Simulation summary

| Crystal | System | Theory | Remark | Equilibrium charge state for any Fermi level position in the Si gap [e] |
|---|---|---|---|---|
| Si dangling bond (backed by three O) with added OH near the interface of SiO2 on Si(001) | 3.1 Å from interface 1 on the amorphous SiO<sub>2</sub> side | HISS | one site in one model; shallow levels aren't counted; a lower structure may be missing | 0.00 |